First-principles data

When the (100) facet of Co1 Ni1 Pd1 Pt1 (I4̄m2, #119) (film thickness 5.6 Å) is calculated with DFT-PBEsol, the density of electronic states g(E) within roughly 0.2 eV on either side of the Fermi level is 1.438 states/eV per atom and the highest spin magnetic moment among all atomic sites is 2.125 Bohr magnetons.
We ran DFT-PBEsol on the (110) facet of Fr2 S2 Te1 (Cmc2₁, #36) (film thickness 6.4 Å) and found that its conduction band minimum below the vacuum level is 1.82 eV.
When the (001) facet of Cu3 Ni1 (Pmmn, #59) (film thickness 12.9 Å) is calculated with r2SCAN+rVV10, the work function Φ is 4.89 eV.
When In2 Mg1 Rh3 (P3̄m1, #164) is calculated with HSE03, the density of electronic states g(E) within roughly 0.2 eV on either side of the Fermi level is 0.211 states/eV per atom.